Simulation summary

compound; case; observed; theory; IP [eV]
CsCl-type CsI (110); 13.2 Å film; CsI (Pm-3m): ionisation energy = 6.45 eV (photoelectric threshold); HSE06@PBE; 5.61